r2SCAN meta-GGA predicts that a Ga atom (bonded to 5 O; 2.67 Å from the defect) at interstitial H (charge -1; as a hydroxyl; nearest metals Ga at 2.5 Å, Ga at 2.7 Å, In at 2.7 Å, Zn at 2.7 Å and Ga at 2.8 Å) in InGaZnO4 in the amorphous state (remark: such values missed their lab check; a learned potential made the glass; it may ionize in a larger cell; metals trap two of the electrons, and in HSE06 such forms are almost never as stable as charge +1; includes a lasting rearrangement of the glass) has a quadrupole coupling C_Q of ⁷¹Ga of 11.8 MHz and a field-gradient asymmetry η of 0.70.
HSE06 on r2SCAN+rVV10 geometries predicts that an isolated slab of 3 cation layers cleaved from bulk rutile GeO2 (P42/mnm) along the (001) plane (clean slab with symmetry constraints) (remark: not checked against measurements; keeps its phase only while its symmetry is held; the k-mesh can miss a band edge) has an ionisation energy (mean of both faces) of 8.03 eV, an electron affinity (mean of both faces) of 5.67 eV and a calculated band gap (counting any surface states) of 2.4 eV.
r2SCAN meta-GGA predicts that the 19 non-hydroxyl O atoms (those within 4 Å of the defect) at an O vacancy holding two H (charge +2; as one H on metal and a hydroxyl; the missing O was bonded to 2 In and 1 Ga; nearest metals Ga at 1.9 Å, In at 2.3 Å, In at 2.3 Å, Ga at 3.6 Å and In at 3.7 Å) in amorphous In-Ga mixed oxide with a molar In-to-Ga ratio of 1:1 (remark: not checked against measurements; a learned potential made the glass; without the cell's charged background, about 0.2 eV higher per unit of positive charge) has a mean initial-state O 1s binding-energy shift (relative to the same atoms without the defect) of 0.21 eV.
DFT-LDA predicts that layered hexagonal AlN doped with 8.33 cat% In, held flat (in-plane cell vectors of the wurtzite phase's (0001) plane scaled by 0% biaxial strain, one special quasi-random Al44In4N48 cell) (remark: not checked against measurements) has a lattice constant a of 3.121 Å and a lattice constant c of 4.474 Å.
r2SCAN+rVV10 gives the reaction H* + H* → H2(g) (recombinative desorption) at two neighbouring top atoms (Al-H and Ga-H) on H-terminated GaN(0001) (75% H coverage of the top-layer atoms, lateral cell area 1.05 nm²) a zero-point correction to the activation barrier of -0.03 eV and a zero-point correction to the reaction energy (to the separated products) of -0.14 eV.
r2SCAN-D4//ωB97X-D3(BJ) gives gas-phase SO2H2 fragmenting into S(O)H2 and atomic oxygen (remark: not checked against measurements) a bond dissociation energy at 0 K of 4.49 eV.
ωB97M-V//ωB97X-D3(BJ) gives gaseous GeMe2I (name: iododimethylgermanium) (remark: not checked against measurements) a vertical ionization energy of 7.71 eV, an adiabatic ionization energy of 6.77 eV and an adiabatic electron affinity of 2.26 eV.
r2SCAN+rVV10 gives AlN in the flat-layer P6_3/mmc-type hexagonal structure (planarity imposed), with Zn on 6.25% and W on 2.08% of cation sites (zero stress, one Al44Zn3WN48 special quasirandom structure (SQS)) (remark: not checked against measurements) an energy relative to the wurtzite phase of 205.1 meV per formula unit.
r2SCAN + SOC gives eta-AuSn4 (space group Ccce) (DFT-r2SCAN optimised structure, c_0 < a_0 < b_0) a product ρλ of resistivity and mean free path (constant mean free path, along a) of 14.1 ×10⁻¹⁶ Ω m², a product ρλ of resistivity and mean free path (constant mean free path, along b) of 16.2 ×10⁻¹⁶ Ω m², a product ρλ of resistivity and mean free path (constant mean free path, along c) of 16.6 ×10⁻¹⁶ Ω m² and a product ρλ of resistivity and mean free path (constant mean free path, from the conductivity's mean over directions) of 15.5 ×10⁻¹⁶ Ω m².
LDA on r2SCAN+rVV10 geometries predicts that the Y-for-Al and O-for-N co-substitution pair at the (10-10) 180° domain wall of wurtzite-structure AlN (zigzag inversion domain boundary IDB*, charge state +1, defect at fractional coordinates (0.333, 0.667, 0) and (0.333, 0.667, -0.5) of the non-polar parent cell, one defect per 93 Å² of wall) (remark: not checked against measurements; uncorrected for its images' field, which can attract the wall) has a binding energy to the wall (positive if they attract) of 0.004 eV and a size of its energy difference between the two domains of 0.396 eV.
r2SCAN meta-GGA predicts that wurtzite Al0.75Sc0.25N doped with Ti (12.5% of cation sites), charge-compensated by cation vacancies (4.17% of cation sites) (unstressed, one Al28Sc12Ti6N48 SQS, uniform polarity inversion across the flat-layer hexagonal state) (remark: not checked against measurements) has a switching barrier of 51.1 meV per formula unit, an energy of the reversed state relative to the start, with the dopants left in place of 9.4 meV per formula unit and a spontaneous polarization (half the charge switched along c) of 94.5 μC/cm².
rev-vdW-DF2 gives the elementary step Al(CH3CH(CH2)CH3)2Br* → Al(CH3CH(CH2)CH3)Br* + CH3CH(CH2)CH3* on the Al termination of γ-TiAl(110) a Al-C distance in the transition state (breaking bond) of 2.56 Å, a magnitude of the transition state's imaginary frequency (rigid slab) of 88 cm-1, a net Bader charge on the adsorbate in the transition state of -1.20 e and a zero-point correction to the forward barrier of -0.02 eV.